Calculated properties

In-Ga-Zn oxide (amorphous, 2:1:3 metal atomic ratio), O atom (bonded to 1 Ga and 3 Zn; 2.88 Å from the defect) at an O vacancy holding two H (charge +2; as one H on metal and a hydroxyl; the missing O was bonded to 3 In and 1 Zn; nearest metals In at 2.0 Å, Zn at 2.3 Å, In at 2.4 Å, In at 2.8 Å and Zn at 2.8 Å) by LAK on r2SCAN geometries (remark: such values missed their lab check; a learned potential made the glass; the sign means little, as η is near 1) → oxygen-17 quadrupolar coupling C_Q 2.66 MHz
B3 aluminium phosphide, Ag interstitial (Ag$_{i}$) by DD-RSH-CAM + a hydrogenic model with r2SCAN's band mass (remark: a lower state may be missing; less sure for a partly filled d or f shell; this method missed its lab check) → (0/+1) defect level above the top of the valence band 2.44 eV, (0/+1) defect level below the bottom of the conduction band 0.05 eV
In-Ga-Zn oxide (amorphous, 3:1:1 metal atomic ratio), nearest metal to an H on metal at an O vacancy holding one H (charge +1) by HSE06 on r2SCAN geometries (remark: such values missed their lab check; a learned potential made the glass; some sites include a lasting rearrangement of the glass) → ⁷¹Ga QCC magnitude (C_Q), avg. of 8 sites where the metal is Ga 17.6 MHz, ⁷¹Ga nuclear quadrupole coupling constant C_Q (smallest absolute value, 8 sites with Ga in that position) 6.8 MHz, max abs(C_Q) of ⁷¹Ga for 8 sites with Ga as that atom 33.0 MHz, std. dev. (1σ) of abs(C_Q) for ⁷¹Ga over 8 sites where the atom is Ga 8.3 MHz, average absolute C_Q of ⁷¹Ga, 3 sites with 3 O and 1 H neighbours 17.5 MHz, average absolute C_Q of ⁷¹Ga, 5 sites with 4 O and 1 H neighbours 17.7 MHz
amorphous carbon-doped silicon oxide (SiCOH) with a methyl/Si molar ratio of unity (represented by Si$_{22}$C$_{22}$O$_{33}$H$_{66}$), one Cl2 molecule, single-cell bottleneck, center-to-nearest-atom distance 1.09 Å in the pristine glass, closest approach 2.66 Å between Cl and H by rev-vdW-DF2 on r2SCAN+rVV10 geometries (remark: not checked against measurements; the glass is a bond-switching model; for the intact gas, which may also react with the glass; a lower path may be missing) → overall permeation barrier along the optimal minimum-energy path (MEP) through the glass, referenced to the isolated gas species 1.18 eV, diffusion barrier (highest point on the lowest-barrier path through the glass, relative to the lowest-energy site) 1.51 eV
NH$_3$-promoted hydrolytic Si-H bond rupture in the SiH(GeH$_3$)$_2$-H cluster of SiGe in water, 3 extra explicit H2O, [etchant] = 1 M, associative pathway by PBE0-D3(BJ)/SMD//B3LYP-D4 (remark: this method missed its lab check; the change with temperature is unreliable; rough, as its top isn't a saddle) → log10 of the per-bond transition state theory rate in s⁻¹ at 80 °C in 1 M etchant -3.0
β-gallia, Ca–H defect pair (Ca$_{Ga}$–H$_{i}$), charge +1, spin 1/2, on the Ga site with 6 O at a mean 2.00 Å, about C1 symmetry, nucleus: Ga with 6 O at 1.94 to 2.07 Å, 4.39 Å from the atom with the most spin by HSE06 (remark: the isotropic part lacks core polarization) → principal value of A(⁶⁹Ga) closest to zero -8.22 MHz, intermediate-magnitude principal value of the ⁶⁹Ga hyperfine tensor -10.5 MHz, gallium-69 hyperfine parameter along the principal axis of strongest coupling -10.7 MHz
threefold-coordinated Si atom bonded to two Si and one O, close to the HfO$_2$/Si(001) interface, 0.4 Å into the Si from interface 1, the upper (001) face of Si against HfO2, total charge 0, reaction: Si• + H2O → Si-OH + H by r2SCAN+rVV10 (remark: one path at one site in one model; the released atom ends up bonded, not free; HSE06 and r2SCAN have different tops; not checked against measurements) → energy of the transition state with respect to the neutral dangling bond plus free H$_2$O 0.70 eV
titanium monosilicide (Pnma, orthorhombic), vacancy-assisted Au migration, Si-site substitution plus Si vacancy, b < c < a cell convention by PBEsol on r2SCAN geometries (remark: not checked against measurements) → solute–vacancy binding energy (positive = attractive) 0.10 eV
gallium(III) nitride, Li–Zn defect pair (LiGa–ZnGa), charge -1, spin 1, about Cs symmetry, nucleus: Ga with 4 N at 1.90 to 1.95 Å, 1.95 Å from the atom with the most spin, mean of 2 alike by PBEsol on HSE06 geometries (remark: the isotropic part lacks core polarization) → ⁶⁹Ga isotropic hyperfine coupling -36.0 MHz, axial hyperfine coupling constant b of ⁶⁹Ga (with A∥ = a + 2b) 0.98 MHz
otherwise clean GaAs(001)-β2(2×4) surface, reaction PH2* + H* → PH* + H2(g) (elimination from an adsorbed fragment; the group's H leaves with the other site's H) at a threefold atom at the trench's edge and the dimer atom that it bears (Ga-PH2 and As-H), cell cross-section 2.55 nm² parallel to the surface by rev-vdW-DF2//r2SCAN+rVV10 (remark: not checked against measurements) → reaction energy to separated products at the most favorable site found 0.62 eV
surface decomposition of MoOI$_2$* to MoI$_2$* + O* on the Si termination of Mo$_5$Si$_3$(110) by RPBE//rev-vdW-DF2 (remark: the saddle has no imaginary mode on a rigid slab) → transition-state energy relative to the adsorbed reactant 0.08 eV
polar orthorhombic (Pca21) HfO$_2$ with Sc on 6.25% of the cation sites and compensating vacancies on 1.56% of the O sites, 0% biaxial strain relative to the polar phase's (001) plane, lowest-energy orientation for this phase, one Hf$_{30}$Sc$_2$O$_{63}$ SQS cell by r2SCAN+rVV10 → effective coordination number of scandium 6.2, mean bond length around Sc 2.136 Å, effective coordination number of hafnium 6.7, mean bond length around Hf 2.128 Å, effective coordination number of oxygen 3.4, mean bond length around O 2.128 Å
amorphous SiO$_2$ capacitor with TiN(001) electrodes and 1.7 excess O atoms per nm², Si atom (bonded to 2 O at 1.63 to 1.70 Å and 2 N at 1.64 to 1.76 Å; bonded to the added N; 2.1 Å into the amorphous SiO2 from the electrode's outer plane) at N on O's site (1.9 Å into the amorphous SiO2 from the electrode's outer plane) in a stack by r2SCAN ΔSCF (remark: atoms' shifts narrowly missed their lab check; one small model of the interface; the frozen core made Si's shifts 12% too large in test molecules) → ΔBE (Si 2p, same atom, with defect minus without) -1.01 eV
Al$_4$Sb$_3$As (P-43m, cubic), substitutional Ba on the Al site (BaAl), ordered phase of the alloy by r2SCAN+rVV10 with HSE06 band edges (remark: this method missed its lab check on levels) → no-phonon line energy for electron trapping by the defect in charge state 0 0.76 eV, relaxation energy for electron capture in charge state 0 0.17 eV, mean energy of the phonons coupled to electron capture by a center of charge 0 20 meV, classical NMP barrier (e⁻ capture, initial charge state 0) 0.53 eV, FWHM at 300 K of the luminescence from electron capture by a centre of charge 0 0.22 eV
F-terminated Ge(100)-(2×1) (one F per dimer atom), etch step (*Ge)2(*GeF)GeF + HCl(g) → (*Ge)2GeClF + *GeHF (HCl breaking the Ge-Ge dimer bond), computational cell spanning 1.28 nm² in the surface plane by HSE06-D3(BJ)//r2SCAN+rVV10 (remark: r2SCAN+rVV10 missed its lab check on barriers) → intrinsic activation barrier (referenced to the adsorbed reactants) 1.15 eV, TS energy relative to isolated reactants 0.86 eV, backward activation energy E$_a$,b 1.82 eV, overall barrier height (largest energy of any state relative to any preceding state) 1.15 eV
the reaction Si3H8* → SiH3SiH2SiH2* + H* on Si-terminated TaSi2(10-12) precovered with 7.9 CH3O per nm², 1.53 nm² cell by r2SCAN+rVV10//rev-vdW-DF2 (remark: the same calculation in rev-vdW-DF2 missed its lab check on clean surfaces' barriers; the surface itself rearranges; the layer rearranges into a lower form than its reference; an adsorbed state may be short-lived; it may split as it lands; the layer has a lower arrangement that the search missed; counts from the reactant's rearranged layer; the top may be too high, as its layer is in a higher form than the reactant's; the search may have missed a lower arrangement of the layer; may include a further rebuilding of the surface; getting through the layer probably has a higher barrier) → transition-state energy relative to the adsorbed reactant 0.98 eV
monoclinic hafnium dioxide (P2$_1$/c, monoclinic), Ca–N defect pair (CaHf–NO), charge 0, spin 1/2, on the O site with 3 Hf at a mean 2.08 Å, about C1 symmetry, nucleus: O with 3 Hf at 2.02 to 2.12 Å, 2.61 Å from the atom with the most spin by r2SCAN on HSE06 geometries → ¹⁷O quadrupole coupling constant 0.54 MHz, spin-up minus spin-down electron count in the atom's Voronoi cell 0.016 electrons
an adlayer of atomic F on Rh(100), 1.16 nm² cell by r2SCAN+rVV10//rev-vdW-DF2 (remark: lies above a mixture of thinner and denser layers in rev-vdW-DF2) → average formation energy per adsorbate at a coverage of 16.3 nm⁻², relative to gas-phase F$_2$ -2.48 eV
clean wurtzite ZnO(10-10) surface, etch step NF3(g) → F (on 1 Zn) + F (on 2 Zn) + NF (on 1 O), with the surface's Zn-O formed, and Zn-O parted (NF3 breaking its N-F bond), computational cell spanning 1.34 nm² in the surface plane by RPBE//r2SCAN+rVV10 (remark: not checked against measurements; a lower path may exist) → intrinsic activation barrier (referenced to the adsorbed reactants) 0.38 eV, TS energy relative to isolated reactants 0.57 eV, backward activation energy E$_a$,b 3.02 eV, overall barrier height (largest energy of any state relative to any preceding state) 0.57 eV
h-BN (P63/mmc), B on N's site next to Mg on B's site, at the measured lattice, charge +2, spin 1/2, about Cs symmetry, nucleus: N with 3 B at 1.45 to 1.49 Å, 3.11 Å from the atom with the most spin, mean of 2 alike by r2SCAN on HSE06 geometries (remark: in a test radical the isotropic part was over 25% off the all-electron value) → isotropic hyperfine parameter A$_{iso}$ of ¹⁴N 1.81 MHz, nitrogen-14 anisotropic hyperfine parameter (A∥ − a)/2 1.38 MHz
pre-reaction complex of the gas-phase protolysis Hf(CH$_3$O)Cl$_3$ + CH$_3$OH → Hf(CH$_3$O)$_2$Cl$_2$ + HCl, total electron spin 0 by ωB97M-V//ωB97X-D3(BJ) (remark: not checked against measurements) → 298 K enthalpy referenced to the isolated reactants -82.7 kJ/mol
In-Ga-Zn oxide (amorphous, 4:2:3 metal atomic ratio), O atom (bonded to 1 In, 1 Ga and 1 Zn; 2.41 Å from the defect) at interstitial H (charge +1; as a hydroxyl; nearest metals In at 2.6 Å, In at 2.7 Å, In at 2.8 Å, In at 2.9 Å and Ga at 3.1 Å) by r²SCAN (remark: such values missed their lab check; a learned potential made the glass) → oxygen-17 quadrupolar coupling C_Q 5.07 MHz, EFG asymmetry parameter η 0.45
HZO (Pc, monoclinic), Y–H defect pair (Y$_{Hf}$–H$_{i}$), polar orthorhombic phase, Hf and Zr in alternate (001) planes, charge +1, spin 1/2, about C1 symmetry, nucleus: Zr with 7 O at 2.09 to 2.27 Å, 2.11 Å from the atom with the most spin by DD-PBE0 on HSE06 geometries (remark: the isotropic part is numerically unsure by about 3 MHz; the isotropic part lacks core polarization) → isotropic ⁹¹Zr HFCC 10.0 MHz
polar orthorhombic (Pca21) ZrO$_2$ with Sr on 6.25% of the cation sites and W on 6.25% of the cation sites, zero stress, single Zr$_{28}$Sr$_2$W$_2$O$_{64}$ SQS, single domain, axis 1 ∥ long axis, axis 3 ∥ P (fluorite reference) by r²SCAN (remark: not checked against measurements) → e33 -2.66 C/m², e31 -4.20 C/m², e32 -2.79 C/m², e15 -0.51 C/m², e24 0.64 C/m²